Simulation summary

compound; space group; case; functional; remark; result
F₆Rb₂Rh; P3̄m1, #164; substitutional strontium on the rubidium site, 1/6 substitution; vdW-DF-C09; -; "net spin moment of the cell 2 μB; largest spin moment on one atom 0.446 μB"
Al₅InP₆; C222, #21; substitutional sulfur on the phosphorus site (next to 3 Al and 1 In), 1/12 substitution; PET-OMat-S+D3(BJ) (machine-learned potential); -; substitution energy -0.45 eV
MgIrZn2; I4/mmm; (100) surface, 7.6 Å film; r2SCAN meta-GGA; -; work function 4.15 eV
Al₆NiTi; C2/m, #12; -; rVV10; -; density of states within about 0.2 eV of the Fermi level 0.419 states/eV per atom
CaInO₄Sc; Cmc2₁, #36; -; HSE06 hybrid DFT; -; "density 5.120 g/cm³; mean distance to the nearest neighbour 2.129 Å; lattice constant a 3.151 Å; lattice constant b 10.39 Å; lattice constant c 10.46 Å; mean distance from Sc to its 6 nearest neighbours 2.136 Å"
MoS₃Se₇Ta₄; R3m, #160; neutral sulfur vacancy defect (site 3 of 3), 45-atom simulation cell; rev-vdW-DF2; -; density of states within about 0.4 eV of the Fermi level 0.513 states/eV per atom
MgScY₂; -; slab model of the (110) surface, around 7 angstroms thick, outermost magnesium swapped out for cadmium; DFT-LDA; -; density of states within about 0.2 eV of the Fermi level 1.729 states/eV per atom
AgInSe₃Zn; Cm, #8; -; r2SCAN meta-GGA; -; volume 26.2 Å³/atom
Ir₃Sc₂Y(1 1 0); P4/mmm, #123; 6.8-Å-thick slab; PET-OMat-S (machine-learned potential); -; surface energy 1.55 J/m2
Ag₅Sc₄Zr(1 0 1); P4/mmm, #123; 9.9-Å-thick slab; DFT (PBEsol); -; work function 3.62 eV
Si(1 1 0); Ia3̄, #206; H-terminated 7.0 Å slab; r2SCAN meta-GGA; -; ionization energy 4.82 eV
B₂ClF₉Ni₂; P1, #1; two solute atoms far from each other; r2SCAN meta-GGA; not the ground state; shortest distance between the two Cl atoms 4.704 Å
Au₂Mg₇Pt₂; Imm2, #44; substitutional lithium on the magnesium site (next to 1 Au, 8 Mg and 3 Pt), Li doping level: 4.76%; HSE12; -; density of states within about 0.4 eV of the Fermi level 0.261 states/eV per atom
AlGaSe₃; Cc, #9; -; mBJ; -; calculated band gap 2.36 eV
AgZn₄(0 0 1); Immm, #71; 13.6-Å-thick slab; WC; -; work function 4.20 eV
BaTiAs2O8; P-3; -; LC-ωPBE; -; "calculated widest gap near the Fermi level 10.16 eV; calculated gap between filled and empty levels 10.16 eV"
In2Ga2AsSb3; P3m1; (11-20) surface, 11.0 Å film; DFT-LDA; doubtful: it includes the strain energy of another functional's geometry; surface energy 0.42 J/m2
Nb2W2Mo3C7; P3m1; Ag substituting for Mo (site 2 of 3), 16.7% Ag; r²SCAN+SOC; -; density of states within about 0.4 eV of the Fermi level 0.333 states/eV per atom
chalcopyrite CuInS₂; -; substitutional bromine on the sulfur site, 1/16 substitution; DFT (PBEsol); -; substitution energy 1.02 eV
Hf₂NiZr; P4/mmm, #123; -; DFT (PBEsol); -; calculated band gap 0.00 eV
AgInSn; F4̄3m, #216; substitutional gallium on the indium site, 1/8 substitution; TPSS; doubtful; density of states within about 0.4 eV of the Fermi level 0.357 states/eV per atom
F₂HNa; Pnnm, #58; substitutional mercury on the sodium site, 1/8 substitution; PBE0; -; "calculated widest gap near the Fermi level 3.840 eV; calculated gap between filled and empty levels 2.213 eV; net spin moment of the cell 1 μB; largest spin moment on one atom 0.526 μB"
SrRh2Bi2; P21/m; (010) surface, 9.5 Å film; DFT (PBEsol); -; density of states within about 0.2 eV of the Fermi level 0.739 states/eV per atom
WMn2Ga; P4/mmm; (110) surface, 6.3 Å film; PBEsol+DMFT; -; "largest lasting moment of a d shell in the paramagnet 1.594 μB; largest instantaneous moment of a d shell 2.503 μB; mass enhancement of the quasiparticles 2.689"